1. Ca2In2Bi3 (space group C2/m), (100) surface, 8.1 Å film: r²SCAN mean distance to the closest neighbouring atom 3.086 Å, vertical distance between the film's topmost and bottommost nuclei 7.572 Å, shortest interatomic distance d_min 2.955 Å
2. RbSrSb(101) surface (space group No. 129), thickness t = 9.3 Å: HSE mean distance to the closest neighbouring atom 3.443 Å, vertical distance between the film's topmost and bottommost nuclei 7.380 Å, shortest interatomic distance d_min 3.274 Å
3. NbWMo4(100) surface (space group No. 35), thickness t = 4.7 Å: r²SCAN mean distance to the closest neighbouring atom 2.509 Å, vertical distance between the film's topmost and bottommost nuclei 3.225 Å, shortest interatomic distance d_min 2.399 Å
4. K2CdSiTe4(100) surface (space group No. 121), thickness t = 8.5 Å: HSE mean distance to the closest neighbouring atom 2.822 Å, vertical distance between the film's topmost and bottommost nuclei 7.330 Å, shortest interatomic distance d_min 2.525 Å
5. BaZn2Sb2(11-20) surface (space group No. 164), thickness t = 9.1 Å: r²SCAN mean distance to the closest neighbouring atom 2.814 Å, vertical distance between the film's topmost and bottommost nuclei 7.138 Å, shortest interatomic distance d_min 2.627 Å
6. ordered YTe0.5S0.5(11-20) surface (space group No. 160), thickness t = 4.0 Å: r²SCAN mean distance to the closest neighbouring atom 2.713 Å, vertical distance between the film's topmost and bottommost nuclei 3.215 Å, shortest interatomic distance d_min 2.608 Å
7. Ti2PdN(11-20) surface (space group No. 194), thickness t = 4.4 Å: r²SCAN mean distance to the closest neighbouring atom 2.149 Å, vertical distance between the film's topmost and bottommost nuclei 2.893 Å, shortest interatomic distance d_min 1.930 Å
8. Sc2Pd4ZnIn(10-10) surface (space group No. 166), thickness t = 3.9 Å: r²SCAN mean distance to the closest neighbouring atom 2.585 Å, vertical distance between the film's topmost and bottommost nuclei 2.941 Å, shortest interatomic distance d_min 2.429 Å
9. Co2PdNi (space group P-6m2), (11-20) surface, 6.4 Å film: r²SCAN mean distance to the closest neighbouring atom 2.404 Å, vertical distance between the film's topmost and bottommost nuclei 5.539 Å, shortest interatomic distance d_min 2.332 Å
10. FeNi6 (space group R-3), (10-11) surface, 4.1 Å film: r²SCAN mean distance to the closest neighbouring atom 2.350 Å, vertical distance between the film's topmost and bottommost nuclei 3.240 Å, shortest interatomic distance d_min 2.329 Å
11. CsNaTe(100) surface (space group No. 129), thickness t = 7.9 Å: HSE mean distance to the closest neighbouring atom 3.270 Å, vertical distance between the film's topmost and bottommost nuclei 5.173 Å, shortest interatomic distance d_min 2.969 Å
12. HfVS2Se2 (space group Cm), sheet, 2 layers: r²SCAN+D3(BJ) mean distance to the closest neighbouring atom 2.468 Å, height difference Δz between the highest and lowest atoms 9.075 Å, avg. interlayer spacing 6.009 Å
13. double perovskite strontium cobalt tungstate(100) surface (space group No. 87), thickness t = 5.5 Å: r²SCAN (remark: not the ground state) mean distance to the closest neighbouring atom 1.912 Å, vertical distance between the film's topmost and bottommost nuclei 5.386 Å, shortest interatomic distance d_min 1.737 Å
14. NiCu3 (space group Pmmn), (001) surface, 12.9 Å film: r²SCAN mean distance to the closest neighbouring atom 2.465 Å, vertical distance between the film's topmost and bottommost nuclei 11.28 Å, shortest interatomic distance d_min 2.426 Å
15. ordered Ba0.5Sr0.25Ca0.25(11-20) surface (space group No. 160), thickness t = 8.3 Å: r²SCAN mean distance to the closest neighbouring atom 4.155 Å, vertical distance between the film's topmost and bottommost nuclei 7.117 Å, shortest interatomic distance d_min 3.948 Å
16. CaRhIrSn2(100) surface (space group No. 129), thickness t = 8.8 Å: r²SCAN mean distance to the closest neighbouring atom 2.698 Å, vertical distance between the film's topmost and bottommost nuclei 7.194 Å, shortest interatomic distance d_min 2.565 Å